DFT results

## MgCoWCl7 [P2/c]
r2SCAN+U+rVV10 results
remark: the magnetic order is undecided
maximum local magnetic moment: 2.67 μ_B
spontaneous magnetization: 0.00 T

## YBS3 [Pna21]
HSE06 results
formation energy per atom: -1.4 eV per atom

## K2Mg(CO3)2 [Cm]
PBE0 results
formation energy per atom: -1.9 eV per atom

## Mg3V2O6 [C2/m]
r2SCAN+rVV10 results
maximum local magnetic moment: 1.45 μ_B
spontaneous magnetization: 0.00 T
energy advantage of parallel spin alignment over the best alternative arrangement: -31.1 meV per magnetic atom